Within optB86b-vdW, NaCaLuH6 in P-6 (+1.6% biaxial strain in the (11-20) plane) is found to have a m_e* of 1.09 m_0.
WMnFeAl in No. 216 was studied in MACE-MPA-0 (machine-learned potential), where its E_form equals -0.2 eV per atom.
Within PBEsol, CoCN2 in No. 194 is found to have an electronic density of states near the Fermi level (within about 0.2 eV) of 0.360 states/eV per atom, a polycrystalline shear modulus in the Voigt-Reuss-Hill approximation of 72.76 GPa, a Hill-averaged Young's modulus of 193.7 GPa, an elastic stiffness constant C11 of 232.4 GPa, an elastic stiffness constant C12 of 99.41 GPa and an elastic stiffness constant C13 of 173.1 GPa.
Within r2SCAN, Mn2Fe3Al4 in No. 164 (12 GPa) is found to have an electronic density of states near the Fermi level (within about 0.2 eV) of 0.387 states/eV per atom, a spin polarization P close to the Fermi level of 2.58 % and a largest single-site spin moment (m_max) of 3.157 Bohr magnetons.
Sr2SiH8 in No. 12 was studied in PBEsol, where its m_e* equals 0.59 m_0.
InGa3BAs5 in No. 160 was studied in r2SCAN, where its atomic volume equals 22 Å^3/atom.
Pt4PdNi in No. 65 was studied in r2SCAN, where its electronic density of states near the Fermi level (within about 0.2 eV) equals 0.839 states/eV per atom, its spin polarization P close to the Fermi level equals -9.37 % and its largest single-site spin moment (m_max) equals 1.236 Bohr magnetons.
Lu3IrO6 in No. 148 was studied in r2SCAN, where its E_form equals -3.1 eV per atom.